Calculated properties

compound & system & theory & remark & stable charge state q for all Fermi levels in the 4H-SiC gap [e] \\
\hline
C dangling bond (backed by three C, a C on a Si site of the top layer) with added Br near the interface of SiO2 on the polar faces of 4H-SiC (model 4) & 1.1 Å deep in 4H-SiC, interface 1, Si-face (0001) 4H-SiC/SiO2 & HISS & one site in one model; shallow levels aren't counted; a lower structure may be missing; its depth differs with its charge & 0.00 \\